First-principles data

Formula	Space group	Theory	Remark	Mixing enthalpy with respect to Pmm2 YGa₂AlN₄ and Pmm2 YIn₂AlN₄ [meV/atom]
YInGaAlN₄	Pm	TPSS	doubtful: it includes the strain energy of another functional's geometry	0.472